Computed values

unsupported (-111) nanosheet comprising 6 cationic layers of m-HfO2 (P21/c), bare, doped with 2 Sc for Hf and 1 O vacancy per 44 Å² cell, dopants in the second cation layer
functional: r²SCAN+rVV10
remark: not checked against measurements
solution energy (taking up bixbyite Sc2O3 and giving off monoclinic HfO2): 0.719 eV per Sc
change on doping in the vacuum-level step (face near the dopants minus far face): 0.03 eV